Compound, Symmetry, Case, Functional, Remark, Substitutional energy [eV]
ordered InAs0.75Sb0.25, "Pmm2, no. 25", "tin atom occupying an arsenic lattice site (site 2 of 2), 1/12 substitution", HSE, -, 1.67
Mo2Ir3Rh3, "P-6m2, no. 187", "iron atom occupying an iridium lattice site, 1/9 substitution", PET-OMat-S (machine-learned potential), -, 0.50
thortveitite-type Sc2Si2O7, -, "tantalum atom occupying a scandium lattice site, 1/6 substitution", LDA, doubtful: it includes the strain energy of another functional's geometry, 5.66
ScNbC2, "P63/mmc, no. 194", "lanthanum atom occupying a scandium lattice site, 1/8 substitution", BLYP, doubtful: it includes the strain energy of another functional's geometry, 3.86